| Formula | Space group | System | Theory | Remark | net μ_spin per cell [μ_B] | Largest on-site spin moment [μ_B] |
|---|---|---|---|---|---|---|
| GaAl₂BP₄ | P3m1, #156 | neutral Ga-on-P antisite defect (next to 1 B), 32-atom cell | HSE06 | doubtful | 0.500 | 0.103 |
| M-yttrium tantalate | - | Ta-site Mo, 12.5% Mo | AM05 | - | 1 | 0.712 |